Relaxed structures from a DFT study of these cases:
- C on O's site with added F near the interface of amorphous HfO2 on amorphous InGaZnO4
- C on O's site near the interface of amorphous HfO2 on amorphous InGaZnO4

They can include metastable forms and reference structures, such as a clean host or a free molecule. Learned potentials proposed many of the starting structures, and made any amorphous part.

A periodic cell (CGa20Hf40In20O159Zn20), relaxed in r2SCAN:
260
Lattice="11 0 0 0 11 0 0 0 26.3517" pbc="T T T"
O 7.883 1.102 0.087
O 6.042 8.43 0.1
In 1.712 9.344 0.231
O 4.371 5.729 0.436
O 5.2 0.105 0.489
Ga 0.839 4.344 0.71
O 3.429 8.303 0.668
In 9.592 2.114 0.932
O 10.364 5.606 0.887
Zn 5.234 2.033 0.997
O 0.192 7.975 1.134
O 7.621 9.792 1.541
O 7.187 5.441 1.621
Zn 6.971 7.51 1.559
In 4.853 9.582 1.838
In 1.898 1.048 1.927
In 9.689 9.553 1.873
O 0.752 10.299 1.872
O 0.707 2.825 1.974
O 1.827 5.363 1.984
Zn 7.262 0.606 2.105
O 3.657 2.176 2.219
Ga 8.982 5.502 2.231
In 3.613 6.633 2.171
O 8.756 7.444 2.327
O 6.553 2.414 2.464
Ga 0.635 6.772 2.48
O 9.242 0.846 2.677
O 9.187 3.655 2.66
Zn 6.131 4.253 2.719
O 5.351 7.74 2.772
Zn 2.95 3.818 2.867
O 3.223 10.469 2.858
O 1.986 7.82 3.131
O 4.525 4.909 3.464
O 5.854 10.844 3.459
O 10.45 5.918 3.643
Ga 1.647 9.616 3.58
Zn 4.274 0.987 3.74
In 0.08 3.827 3.798
Zn 8.092 2.465 3.89
O 10.294 9.267 3.935
O 1.218 0.599 4.111
O 7.641 5.896 4.5
In 9.079 7.577 4.515
In 10.174 0.346 4.605
O 1.99 3.967 4.559
In 5.766 7.083 4.716
Ga 6.794 10.317 4.923
O 3.667 6.792 4.996
O 7.228 8.575 5.027
O 10.182 2.587 5.189
O 8.156 0.579 5.273
O 6.844 3.093 5.282
O 2.067 9.405 5.444
O 3.767 1.718 5.455
In 3.632 4.756 5.558
Ga 7.253 4.753 5.894
In 2.02 0.593 6.088
Ga 3.003 7.991 6.169
Zn 5.417 2.096 6.256
O 5.624 5.537 6.324
O 5.974 0.029 6.465
O 9.89 7.487 6.456
O 10.942 10.708 6.506
Zn 0.366 8.762 6.733
O 4.73 8.434 6.84
Ga 10.64 2.989 6.933
Ga 7.764 0.926 7.105
O 0.071 4.721 7.324
O 8.333 4.875 7.389
O 1.789 7.381 7.391
Ga 9.774 6.052 7.547
O 1.007 1.875 7.602
O 3.233 4.396 7.567
Ga 4.834 10.109 7.591
O 3.096 10.691 7.721
O 9.191 2.117 7.77
Zn 5.556 6.887 7.751
O 6.517 2.133 7.928
Zn 1.705 5.55 8.053
O 8.426 10.51 8.083
In 10.385 0.319 8.462
O 7.2 7.184 8.702
O 0.557 9.447 8.805
In 7.86 3.481 8.93
Zn 2.11 2.133 9.118
Ga 2.321 9.879 9.222
Ga 4.117 4.403 9.264
O 4.595 6.218 9.305
O 10.32 6.564 9.285
In 7.636 9.085 9.303
O 5.574 10.432 9.274
O 4.037 2.55 9.497
Zn 5.742 1.427 9.664
O 3.6 8.683 9.796
O 2.351 5.305 10.042
Ga 10.94 8.208 10.046
O 6.253 4.28 10.129
O 2.16 0.33 10.289
O 10.023 0.881 10.396
O 9.197 3.846 10.456
Ga 3.125 6.992 10.526
In 6.382 6.426 10.594
O 9.326 8.868 10.569
Ga 9.665 5.607 10.743
O 1.449 2.657 10.906
Ga 4.893 9.546 10.869
O 6.487 8.604 11.042
O 1.426 7.84 11.07
In 8.071 0.775 11.163
Zn 0.591 0.584 11.519
In 3.362 1.726 11.562
Ga 1.71 4.32 11.639
O 8.24 6.336 11.625
Zn 6.476 3.29 11.917
O 0.024 5.154 11.895
O 4.516 6.755 11.871
C 5.48 1.547 12.127
O 3.53 3.963 12.058
In 9.849 3.228 12.466
In 8.673 8.461 12.541
O 0.281 9.921 12.527
O 4.26 9.521 12.573
O 8.02 2.253 12.797
O 8.233 10.556 12.883
O 5.768 0.764 13.05
Ga 4.372 5.277 12.95
Ga 1.075 8.329 12.967
O 10.837 1.574 13.165
O 6.151 4.682 13.231
O 2.63 0.969 13.362
O 10.432 7.452 13.356
Zn 5.538 8.319 13.369
O 2.05 6.705 13.46
O 1.241 3.909 13.585
Zn 7.797 5.846 13.733
O 7.24 7.688 13.778
Zn 10.142 10.779 13.784
O 9.412 4.63 13.996
Hf 0.259 5.706 14.137
Zn 3.337 10.306 14.126
Hf 7.377 1.005 14.549
Hf 1.438 2.096 14.479
O 1.882 8.894 14.711
O 4.213 5.54 14.779
O 5.665 2.354 15.162
O 4.714 8.301 15.188
Hf 3 7.179 15.286
O 8.938 10.914 15.319
Hf 5.691 4.315 15.43
O 0.667 0.35 15.53
O 8.42 2.408 15.653
O 7.367 5.287 15.706
O 1.653 5.686 15.836
O 6.118 10.896 15.763
O 2.872 2.618 15.867
O 0.074 2.824 15.914
O 10.21 6.039 15.908
O 3.402 10.731 16.044
Hf 9.197 4.284 16.196
Hf 9.966 1.173 16.51
Hf 4.535 1.298 16.539
Hf 5.812 9.089 16.725
Hf 1.303 9.782 16.697
O 7.498 8.124 16.905
O 2.4 7.905 17.132
O 10.803 8.299 17.116
O 5.402 4.367 17.371
Hf 0.591 6.447 17.436
Hf 1.763 3.382 17.48
O 10.891 4.371 17.645
O 5.059 7.441 17.837
O 10.461 10.641 17.802
O 8.309 4.649 17.967
O 5.857 1.52 18.062
Hf 6.735 6.144 18.126
Hf 9.034 8.804 18.114
O 9.336 2.031 18.253
O 3.478 2.325 18.277
O 2.246 10.322 18.336
O 5.109 9.955 18.509
O 2.114 5.177 18.553
O 7.966 10.456 18.563
O 1.033 2.033 18.691
Hf 3.539 8.545 18.992
Hf 5.222 3.267 19.158
O 8.117 7.226 19.168
Hf 9.823 3.824 19.291
O 10.591 6.155 19.31
Hf 9.661 0.481 19.607
Hf 6.31 0.288 19.741
Hf 2.558 0.889 19.683
O 5.838 5.36 19.705
O 1.664 7.81 19.681
O 9.975 8.933 19.965
O 6.844 2.562 20.178
O 4.561 1.31 20.387
Hf 1.384 5.796 20.366
O 8.638 4.831 20.538
O 0.495 0.2 20.605
O 4.268 7.641 20.634
O 2.99 9.964 20.605
O 9.692 2.248 20.725
O 0.422 4.073 20.74
O 4.161 3.87 20.79
O 8.113 0.209 20.92
Hf 9.257 6.747 20.881
Hf 0.785 9.156 21.023
O 2.266 2.022 21.4
O 5.981 9.957 21.44
Hf 4.676 5.765 21.573
Hf 7.546 3.594 21.738
O 0.155 7.052 21.747
Hf 0.368 2.267 21.863
O 7.895 7.86 21.852
O 2.554 5.975 21.978
Hf 4.174 9.262 22.239
Hf 4.128 2.37 22.319
O 6.504 5.243 22.285
Hf 7.894 9.811 22.38
O 2.07 8.723 22.596
O 10.06 9.573 22.568
O 4.033 0.258 22.845
O 6.174 2.465 22.895
O 8.941 5.661 22.869
O 5.072 7.429 23.078
O 8.766 2.882 23.203
O 4.142 4.314 23.211
Hf 1.523 6.992 23.437
O 0.596 0.835 23.453
O 0.429 3.417 23.523
Hf 7.245 6.762 23.555
O 8.513 0.152 24.022
O 7.246 8.807 24.111
O 3.259 2.147 24.306
Hf 9.705 4.426 24.305
Hf 10.396 10.429 24.367
Hf 7.354 2 24.546
O 3.95 9.299 24.507
O 6.12 0.343 24.587
O 0.088 6.04 24.595
O 2.936 6.368 24.705
Hf 4.126 0.269 24.869
O 5.868 5.883 24.865
O 0.604 8.649 24.885
Hf 1.2 2.073 25.001
Hf 3.98 4.367 25.175
O 8.461 6.425 25.27
Hf 4.564 7.451 25.297
O 8.205 3.659 25.507
O 5.544 3.111 25.769
Hf 7.265 10.05 25.796
O 10.814 0.793 25.933
O 10.709 3.335 25.92
Hf 10.146 7.287 25.862
O 9.296 9.278 25.915
O 2.235 3.707 26.015
O 2.392 0.407 26.13
Zn 6.841 4.849 26.174

A periodic cell (CGa20Hf40In20O159Zn20, charge +1, net moment 1 μB), relaxed in r2SCAN:
260
Lattice="11 0 0 0 11 0 0 0 26.3517" pbc="T T T"
O 7.881 1.1 0.089
O 6.038 8.436 0.097
In 1.703 9.352 0.233
O 4.374 5.721 0.431
O 5.2 0.108 0.494
Ga 0.837 4.345 0.709
O 3.423 8.309 0.66
In 9.588 2.114 0.925
O 10.364 5.608 0.884
Zn 5.222 2.034 0.987
O 0.19 7.973 1.141
Zn 6.965 7.506 1.546
O 7.627 9.792 1.542
O 7.185 5.445 1.604
In 4.851 9.582 1.837
In 1.897 1.052 1.925
In 9.688 9.535 1.875
O 0.746 10.302 1.883
O 0.704 2.825 1.974
O 1.823 5.366 1.989
Zn 7.247 0.6 2.106
In 3.6 6.641 2.139
O 3.652 2.189 2.221
Ga 8.979 5.505 2.223
O 8.743 7.44 2.334
O 6.526 2.412 2.47
Ga 0.636 6.777 2.494
O 9.188 3.665 2.646
O 9.212 0.886 2.705
Zn 6.111 4.255 2.672
O 5.338 7.733 2.759
Zn 2.953 3.834 2.869
O 3.225 10.48 2.855
O 1.994 7.82 3.145
O 4.537 4.933 3.477
O 5.856 10.832 3.477
O 10.448 5.921 3.649
Ga 1.664 9.62 3.585
Zn 4.287 0.999 3.729
Zn 8.098 2.462 3.849
In 0.075 3.827 3.792
O 10.273 9.259 3.941
O 1.214 0.589 4.119
O 7.639 5.859 4.493
In 9.059 7.57 4.519
In 10.166 0.336 4.604
O 1.987 3.966 4.561
In 5.755 7.005 4.67
Ga 6.778 10.274 4.943
O 7.184 8.523 5.05
O 3.675 6.783 5.059
O 10.186 2.579 5.184
O 8.163 0.498 5.309
O 6.902 3.03 5.305
O 3.771 1.73 5.451
O 2.088 9.412 5.457
In 3.622 4.734 5.572
Ga 7.26 4.712 5.883
In 2.024 0.593 6.083
Zn 5.432 2.077 6.234
Ga 3.015 8.003 6.208
O 5.623 5.475 6.331
O 5.968 0.015 6.491
O 9.872 7.499 6.465
O 10.938 10.692 6.512
Zn 0.369 8.759 6.721
Ga 10.636 2.989 6.922
O 4.712 8.444 6.93
Ga 7.756 0.918 7.104
O 0.06 4.719 7.327
O 8.338 4.864 7.379
O 1.767 7.392 7.402
Ga 9.766 6.054 7.541
O 0.999 1.868 7.6
O 3.197 4.36 7.584
Ga 4.822 10.131 7.636
Zn 5.567 6.861 7.725
O 3.089 10.74 7.75
O 9.189 2.108 7.766
O 6.513 2.135 7.936
Zn 1.686 5.56 8.036
O 8.399 10.539 8.159
In 10.387 0.322 8.449
O 7.215 7.128 8.691
O 0.58 9.486 8.846
In 7.879 3.48 8.913
Zn 2.1 2.147 9.105
Ga 4.074 4.409 9.264
O 4.61 6.198 9.301
O 10.311 6.577 9.283
In 7.686 9.015 9.279
Ga 2.335 9.929 9.258
O 5.517 10.494 9.335
O 4.029 2.556 9.57
Zn 5.779 1.453 9.666
O 3.593 8.687 9.794
O 2.338 5.332 10.026
Ga 10.961 8.211 10.046
O 6.273 4.245 10.15
O 2.236 0.368 10.361
O 10.057 0.885 10.391
O 9.193 3.85 10.464
Ga 3.122 7.003 10.517
In 6.376 6.41 10.594
O 9.344 8.866 10.581
Ga 9.646 5.619 10.736
O 1.417 2.723 10.872
Ga 4.909 9.498 10.86
O 6.512 8.59 11
In 8.12 0.759 11.147
O 1.434 7.839 11.082
Zn 0.608 0.563 11.525
In 3.312 1.889 11.584
Ga 1.671 4.385 11.623
O 8.226 6.334 11.632
Zn 6.581 3.362 11.908
O 0.004 5.2 11.897
O 4.514 6.782 11.859
C 5.471 1.515 12.08
O 3.497 4.028 12.057
In 9.868 3.231 12.467
O 0.28 9.912 12.531
In 8.687 8.467 12.552
O 4.317 9.574 12.572
O 7.991 2.27 12.756
O 8.224 10.572 12.888
O 5.754 0.789 13.005
Ga 4.358 5.324 12.963
Ga 1.079 8.319 12.972
O 10.838 1.562 13.15
O 6.124 4.687 13.225
O 2.68 1.02 13.341
O 10.431 7.463 13.382
Zn 5.553 8.357 13.405
O 2.054 6.688 13.459
O 1.206 3.899 13.566
Zn 7.794 5.853 13.749
O 7.247 7.699 13.777
Zn 10.176 10.77 13.818
O 9.407 4.623 13.992
Hf 0.248 5.708 14.15
Zn 3.324 10.315 14.114
Hf 1.436 2.101 14.488
Hf 7.392 0.981 14.568
O 1.898 8.898 14.69
O 4.214 5.55 14.79
O 5.666 2.344 15.142
O 4.71 8.309 15.194
Hf 2.998 7.183 15.294
O 8.943 10.895 15.329
Hf 5.68 4.305 15.434
O 0.664 0.342 15.5
O 8.424 2.387 15.639
O 7.364 5.266 15.688
O 6.121 10.884 15.736
O 1.642 5.691 15.833
O 2.872 2.639 15.855
O 0.071 2.82 15.906
O 10.194 6.032 15.912
O 3.388 10.754 16.024
Hf 9.193 4.276 16.201
Hf 9.973 1.169 16.518
Hf 4.531 1.305 16.535
Hf 5.821 9.079 16.738
Hf 1.301 9.782 16.703
O 7.5 8.104 16.905
O 2.395 7.912 17.126
O 10.802 8.295 17.107
O 5.399 4.355 17.369
Hf 0.584 6.444 17.443
Hf 1.767 3.388 17.485
O 10.888 4.365 17.643
O 5.057 7.434 17.83
O 10.482 10.64 17.791
O 5.858 1.512 18.049
O 8.302 4.642 17.961
Hf 6.737 6.14 18.137
Hf 9.035 8.794 18.116
O 9.336 2.023 18.248
O 3.48 2.322 18.265
O 2.254 10.324 18.326
O 2.111 5.181 18.55
O 5.112 9.949 18.503
O 7.969 10.45 18.543
O 1.034 2.032 18.681
Hf 3.538 8.541 18.997
Hf 5.223 3.258 19.16
O 8.118 7.223 19.175
Hf 9.826 3.812 19.294
O 10.586 6.157 19.308
Hf 9.67 0.464 19.608
Hf 6.315 0.285 19.738
Hf 2.56 0.886 19.683
O 5.839 5.352 19.706
O 1.66 7.81 19.674
O 9.977 8.963 19.954
O 6.846 2.55 20.173
O 4.562 1.308 20.377
Hf 1.382 5.797 20.37
O 8.635 4.818 20.533
O 0.507 0.199 20.602
O 4.268 7.635 20.63
O 2.994 9.962 20.598
O 9.701 2.233 20.719
O 0.419 4.071 20.734
O 4.162 3.866 20.787
O 8.116 0.2 20.909
Hf 9.254 6.729 20.89
Hf 0.785 9.155 21.025
O 2.268 2.024 21.395
O 5.983 9.958 21.434
Hf 4.674 5.761 21.576
Hf 7.538 3.588 21.738
O 0.154 7.053 21.742
O 7.899 7.859 21.849
Hf 0.371 2.261 21.863
O 2.552 5.973 21.978
Hf 4.176 9.263 22.238
Hf 4.127 2.368 22.319
O 6.505 5.242 22.284
Hf 7.895 9.808 22.378
O 2.072 8.722 22.593
O 10.063 9.574 22.564
O 4.033 0.26 22.842
O 6.172 2.459 22.893
O 8.945 5.661 22.861
O 5.071 7.43 23.074
O 8.763 2.882 23.198
O 4.142 4.314 23.207
Hf 1.524 6.993 23.439
O 0.598 0.833 23.453
O 0.43 3.416 23.52
Hf 7.247 6.762 23.552
O 8.513 0.15 24.021
O 7.246 8.806 24.108
O 3.26 2.148 24.306
Hf 9.709 4.422 24.301
Hf 10.396 10.427 24.366
Hf 7.354 1.996 24.545
O 3.952 9.3 24.5
O 6.119 0.341 24.589
O 0.09 6.037 24.591
O 2.938 6.368 24.704
Hf 4.126 0.269 24.868
O 5.869 5.886 24.859
O 0.605 8.646 24.886
Hf 1.2 2.073 25.002
Hf 3.978 4.364 25.172
O 8.465 6.421 25.264
Hf 4.566 7.455 25.285
O 8.213 3.651 25.507
O 5.547 3.111 25.763
Hf 7.269 10.049 25.795
O 10.814 0.791 25.935
O 10.711 3.334 25.917
Hf 10.149 7.283 25.86
O 9.297 9.273 25.914
O 2.236 3.707 26.017
O 2.393 0.409 26.133
Zn 6.85 4.85 26.157

A periodic cell (CGa20Hf40In20O159Zn20, charge +2), relaxed in r2SCAN:
260
Lattice="11 0 0 0 11 0 0 0 26.3517" pbc="T T T"
O 7.878 1.061 0.073
O 6.05 8.421 0.11
In 1.728 9.338 0.225
O 4.395 5.707 0.443
O 5.199 0.103 0.475
Ga 0.887 4.348 0.724
O 3.438 8.285 0.67
In 9.563 2.16 0.879
O 10.404 5.616 0.903
Zn 5.234 2.032 0.978
O 0.224 7.977 1.135
O 7.648 9.775 1.545
O 7.215 5.47 1.629
Zn 6.998 7.54 1.587
In 4.856 9.574 1.818
In 1.915 1.056 1.903
In 9.719 9.563 1.862
O 0.773 10.305 1.872
O 0.763 2.845 1.992
O 1.852 5.363 2.023
Zn 7.271 0.607 2.051
O 3.677 2.183 2.214
Ga 9.013 5.525 2.238
In 3.633 6.621 2.168
O 8.794 7.46 2.335
O 6.585 2.439 2.397
Ga 0.664 6.787 2.494
O 9.236 3.686 2.645
O 9.254 0.897 2.651
Zn 6.13 4.263 2.673
O 5.355 7.744 2.786
Zn 2.978 3.812 2.914
O 3.244 10.466 2.852
O 2.018 7.821 3.167
O 5.878 10.863 3.404
O 4.56 4.912 3.491
Ga 1.674 9.623 3.581
Zn 4.282 0.978 3.711
O 10.479 5.941 3.67
Zn 8.129 2.471 3.785
In 0.125 3.857 3.787
O 10.324 9.295 3.94
O 1.27 0.599 4.105
O 7.667 5.939 4.51
In 9.108 7.608 4.52
In 10.226 0.385 4.567
O 2.024 3.963 4.621
In 5.777 7.061 4.709
Ga 6.857 10.322 4.828
O 7.239 8.579 5.035
O 3.69 6.734 5.068
O 8.217 0.576 5.219
O 10.277 2.599 5.189
O 6.939 3.112 5.207
O 3.794 1.757 5.427
O 2.099 9.41 5.473
In 3.678 4.696 5.619
Ga 7.312 4.76 5.865
In 2.05 0.628 6.078
Zn 5.504 2.118 6.093
Ga 3.002 7.967 6.178
O 6.014 0.08 6.332
O 5.66 5.477 6.358
O 9.928 7.545 6.482
O 10.994 10.762 6.504
Zn 0.413 8.821 6.712
O 4.733 8.439 6.836
Ga 10.727 3.016 6.915
Ga 7.83 0.948 7.023
O 8.435 4.881 7.337
O 0.165 4.732 7.371
O 1.817 7.386 7.446
Ga 4.866 10.164 7.421
Ga 9.875 6.068 7.517
O 1.075 1.9 7.635
O 9.255 2.144 7.742
O 3.323 4.329 7.704
Zn 5.543 6.878 7.724
O 3.169 10.798 7.741
O 6.57 2.185 7.804
O 8.511 10.559 8.034
Zn 1.8 5.557 8.108
In 10.448 0.383 8.46
O 7.242 7.117 8.612
In 7.912 3.489 8.828
O 0.659 9.539 8.835
O 5.764 10.469 9.011
Zn 2.208 2.207 9.113
In 7.819 8.996 9.094
O 10.351 6.595 9.286
Ga 2.407 10.012 9.258
Ga 4.244 4.415 9.362
O 4.622 6.298 9.376
Zn 5.885 1.455 9.526
O 4.145 2.506 9.713
O 3.667 8.789 9.854
Ga 0.024 8.244 10.012
O 6.21 4.31 10.053
O 2.387 5.411 10.104
O 2.283 0.408 10.412
O 10.04 0.93 10.405
O 9.015 3.912 10.525
In 6.427 6.497 10.545
O 9.391 8.895 10.506
Ga 5.16 9.635 10.546
Ga 3.163 7.093 10.554
Ga 9.645 5.658 10.726
O 1.461 2.774 10.857
O 6.634 8.614 10.887
In 8.036 0.807 11.07
O 1.475 7.924 11.1
Zn 0.602 0.589 11.527
Ga 1.677 4.429 11.625
O 8.225 6.378 11.613
In 3.319 1.956 11.662
Zn 6.737 3.567 11.795
O 10.968 5.167 11.885
O 3.555 4.061 12.044
O 4.535 6.942 11.982
C 4.948 10.685 12.188
O 5.148 0.921 12.376
In 9.776 3.228 12.45
In 8.652 8.53 12.461
O 0.207 9.937 12.54
O 7.805 2.281 12.72
O 8.091 10.626 12.83
Ga 4.381 5.369 12.961
Ga 1.014 8.342 12.987
O 10.758 1.596 13.145
O 6.142 4.746 13.184
O 4.598 9.928 13.155
O 2.531 1.024 13.327
O 10.382 7.458 13.345
O 2.005 6.716 13.47
Zn 5.496 8.135 13.497
O 1.233 3.937 13.554
Zn 7.822 5.91 13.789
O 7.282 7.742 13.754
Zn 10.085 10.804 13.791
O 9.369 4.614 13.975
Hf 0.208 5.712 14.14
Zn 3.057 10.465 14.364
Hf 7.303 1.012 14.542
Hf 1.34 2.158 14.508
O 1.858 8.921 14.698
O 4.196 5.549 14.785
O 5.588 2.333 15.049
O 4.671 8.253 15.242
Hf 2.94 7.17 15.317
O 8.86 10.92 15.288
Hf 5.665 4.296 15.413
O 0.621 0.351 15.528
O 8.317 2.391 15.628
O 7.333 5.283 15.683
O 6.052 10.898 15.709
O 1.599 5.677 15.832
O 2.797 2.626 15.866
O 10.938 2.83 15.859
O 10.155 6.02 15.899
Hf 9.158 4.268 16.207
O 3.348 10.762 16.216
Hf 9.893 1.159 16.508
Hf 4.511 1.337 16.557
Hf 5.763 9.097 16.771
Hf 1.195 9.774 16.786
O 7.436 8.109 16.924
O 2.317 7.905 17.132
O 10.73 8.271 17.132
O 5.362 4.303 17.333
Hf 1.757 3.387 17.526
Hf 0.542 6.427 17.459
O 10.866 4.349 17.636
O 5.009 7.437 17.85
O 10.418 10.632 17.778
O 5.836 1.509 18.044
O 8.273 4.644 17.958
Hf 6.709 6.147 18.132
Hf 8.976 8.783 18.147
O 9.304 2.022 18.243
O 3.457 2.324 18.283
O 2.13 10.272 18.413
O 5.071 9.948 18.537
O 2.087 5.183 18.557
O 7.924 10.453 18.551
O 1.007 2.016 18.685
Hf 3.501 8.528 19.033
Hf 5.209 3.254 19.172
O 8.083 7.208 19.188
Hf 9.804 3.808 19.301
O 10.556 6.136 19.314
Hf 9.641 0.462 19.622
Hf 2.54 0.871 19.704
O 5.807 5.334 19.682
O 1.633 7.791 19.698
Hf 6.29 0.277 19.768
O 9.951 8.979 19.956
O 6.828 2.528 20.173
O 4.543 1.303 20.38
Hf 1.363 5.791 20.392
O 8.605 4.803 20.532
O 0.473 0.206 20.621
O 4.247 7.622 20.65
O 2.99 9.958 20.62
O 9.663 2.236 20.731
O 0.401 4.055 20.725
O 4.146 3.858 20.794
O 8.102 0.193 20.922
Hf 9.237 6.702 20.913
Hf 0.755 9.155 21.047
O 2.251 2.017 21.395
O 5.976 9.947 21.447
Hf 4.661 5.746 21.591
Hf 7.529 3.558 21.745
O 0.138 7.038 21.75
Hf 0.353 2.248 21.865
O 7.892 7.846 21.853
O 2.539 5.955 21.991
Hf 4.115 2.358 22.326
O 6.503 5.226 22.272
Hf 4.166 9.249 22.257
Hf 7.892 9.797 22.393
O 2.062 8.71 22.596
O 10.07 9.56 22.565
O 4.024 0.246 22.843
O 6.155 2.439 22.885
O 8.946 5.649 22.863
O 5.077 7.41 23.086
O 8.722 2.893 23.244
O 4.145 4.309 23.213
O 0.6 0.828 23.45
O 0.41 3.408 23.515
Hf 1.526 6.984 23.458
Hf 7.246 6.74 23.552
O 8.518 0.126 24.019
O 7.259 8.772 24.117
O 3.263 2.137 24.301
Hf 9.708 4.418 24.329
Hf 10.401 10.426 24.371
O 3.949 9.284 24.511
O 6.126 0.307 24.566
Hf 7.312 1.996 24.574
O 0.089 6.031 24.597
O 2.946 6.362 24.715
Hf 4.13 0.258 24.867
O 5.881 5.855 24.868
O 0.611 8.634 24.888
Hf 1.208 2.076 24.996
Hf 4.015 4.353 25.181
O 8.48 6.363 25.274
Hf 4.576 7.438 25.301
O 8.26 3.6 25.601
O 5.579 3.065 25.721
Hf 7.279 10.028 25.79
O 10.806 0.809 25.925
O 10.757 3.357 25.924
Hf 10.16 7.276 25.875
O 9.308 9.257 25.914
O 2.272 3.699 26.02
O 2.393 0.402 26.123
Zn 6.931 4.893 26.169
